First-principles data

bare Ge(100), with buckled dimers (p(2×2)), surface Ge atom (bonded to 3 Ge, and to B of the adsorbate; 0.4 Å below the adsorbate-free surface's top heavy atom) beside intact adsorbed BCl3, coverage 0.78 per nm² | r2SCAN ΔSCF on r2SCAN+rVV10 geometries (remark: its lab check passed, but had no case like this; partly dissociated, with a bond stretched by over 18%; a 3p hole stands in for the 3d one; at best metastable, as a reacted form is lower) | Ge 3d5/2 BE (vs. E_vac of the adsorbate-free surface, one-point calibration to experiment): 33.70 eV | Ge 3d5/2 chemical shift referenced to the substrate's own Ge 3d5/2 line: -0.10 eV | Ge 3d5/2 BE shift from the substrate line (initial-state part only): -0.17 eV | Ge 3d5/2 final-state shift vs. the substrate line: 0.07 eV